First-principles data

According to r²SCAN, the potassium magnesium cadmium arsenide KMg2Cd2As3 [#115] has an ε_∞ of 8.46, a min. optical phonon freq. of 45 1/cm, a highest Γ-point phonon frequency including LO–TO splitting of 284 1/cm and an in-phase vibration frequency of K and its periodic replicas of 67 1/cm. According to HSE06, ZnGeAsP [Cc] has a net magnetic moment μ of 0.00 μB/atom. At the r2SCAN+rVV10 level, SnP2S6 [C2] shows a cell volume per atom of 25.1 Å³ per atom. At the r²SCAN level, cadmium metagermanate ilmenite shows a static dielectric constant ε_0 of 12.5. At the r²SCAN level, ScNi3B [Pm-3m] shows a net magnetic moment μ of 0.00 μB/atom. At the r²SCAN level, NiLi2AsH [#123] shows a mass per unit volume of 4.84 g/cm^3, a cohesive energy E_c of 3.00 eV per atom and an electronic DOS g(E_F) of 0.304 per eV per atom. According to rev-vdW-DF2, MoMgTe2Br2 [#156] has an enthalpy of formation of -0.86 eV per atom. According to PBEsol, the thorium iridium germanide ThIrGe [#189] has an intrinsic resistivity at 300 K of 45.1 micro-ohm cm. At the r²SCAN level, the lanthanum ruthenium hydride LaRuH5 [#71] shows a mass per unit volume of 6.03 g/cm^3 and an energy above the lowest-energy combination of other phases of 46 meV/atom. At the DD-r2SCANH with spin-orbit coupling level, the cesium copper sulfide CsCu3S2 [#164] shows a bandgap difference (lowest direct − fundamental, DD-r2SCANH) of 0.31 eV. According to r²SCAN, vanadium dioxyfluoride (VO2F) [#12] has a mass per unit volume of 3.24 g/cm^3, an energy above the lowest-energy combination of other phases of 8 meV/atom and a cohesive energy E_c of 5.44 eV per atom. At the r2SCAN+rVV10 level, NbCs2O3F [#38] shows a net magnetic moment μ of 0.00 μB/atom. According to r2SCAN+rVV10, sodium hexafluorophosphate (NaPF6) [#225] has a computed minimum direct band gap of 8.36 eV. According to vdW-DF-cx, TlHS [#62] has a computed minimum direct band gap of 1.05 eV. According to r2SCAN+rVV10, ordered K0.75Li0.25I [#160] has a cell volume per atom of 41.9 Å³ per atom. At the HSE06 level, alpha-bismuth tetratitanate shows an enthalpy of formation of -2.61 eV per atom. At the r2SCAN+rVV10 level, intermetallic LiSn [#123] shows an enthalpy of formation of -0.34 eV per atom. Measurements on LiSn (ζ) find a formation enthalpy of -70.2 kJ/mol. According to HSE06, Na3N6F [#164] has an ε_∞ of 2.11, a frequency of the lowest Γ-point optical mode of -18 1/cm and a highest Γ-point phonon frequency including LO–TO splitting of 2348 1/cm. According to r²SCAN, intermetallic Pd2Pb3 [#194] has a computed bandgap of 0.00 eV. At the r2SCAN+rVV10, an upper bound level, Be3Rb4P3Br [#187] shows an energy gain from the polar distortion of 0.0 meV/atom and a polarisation switching energy barrier E_b of 0.0 meV/atom. According to PBE, Lu3H [R3m] has an enthalpy of formation of -0.20 eV per atom. According to r2SCAN+rVV10, averaged at 300 K, AgK2AsCl6 [#87] has an average effective mass of holes of 0.51 m_e. At the r2SCAN+rVV10 level, the silver magnesium aluminum chloride AgMgAlCl6 [#149] shows a net magnetic moment μ of 0.00 μB/atom. According to r2SCAN+rVV10, Sc2PCl2 [#166] has a net magnetic moment μ of 0.00 μB/atom. At the r2SCAN+rVV10 level, the barium tin iodide BaSn3I8 [#166] shows a net magnetic moment μ of 0.00 μB/atom. At the HSE06 level, cubic perovskite rubidium magnesium fluoride shows a computed bandgap of 9.60 eV. According to r²SCAN, WLi3O3N [#160] has a mass per unit volume of 4.85 g/cm^3, an energy above the lowest-energy combination of other phases of 34 meV/atom and a cohesive energy E_c of 5.21 eV per atom. According to r²SCAN, the lithium scandium selenide LiScSe2 [#141] has a cell volume per atom of 20.5 Å³ per atom. At the PBEsol level, intermetallic Na2SnBi [#123] shows a net magnetic moment μ of 0.00 μB/atom. At the PBEsol level, the cesium protactinium oxide CsPaO3 [#221] shows an isochoric thermal pressure coefficient γ_V at 300 K calculated with PBEsol of 2.95 MPa/K and an absolute value of the thermal pressure coefficient at 300 K (PBEsol) of 2.95 MPa/K. According to HSE06, La3BiO4F4 [P-43m] has a computed bandgap of 4.23 eV. According to r²SCAN, intermetallic Li2CuBe [#216] has a computed bandgap of 0.00 eV.